F on O's site next to Hf on Y's site in cubic Y2O3 (Ia-3) (charge -2, spin 1, on the Y site with 6 O at a mean 2.28 Å, about C1 symmetry, nucleus: Y with 6 O at 2.23 to 2.39 Å, 3.8 Å from the atom with the most spin) was studied in DFT-HSE06 (remark: hardly checked against measurements for such a metal; the orbital term is left out, and may be large; the isotropic part lacks core polarization), where its isotropic part of the ⁸⁹Y hyperfine tensor equals -11.5 MHz and its Y-89 axial HFCC b (A∥ = a_iso + 2b) equals -1.45 MHz.